DFT-PBE gives rhombohedral ScAlIn<sub>2</sub>O<sub>6</sub> (space group R3) a ΔH<sub>mix</sub> relative to ScInO<sub>3</sub> (R3c) and AlInO<sub>3</sub> (R3c) of 6.106 meV atom⁻¹.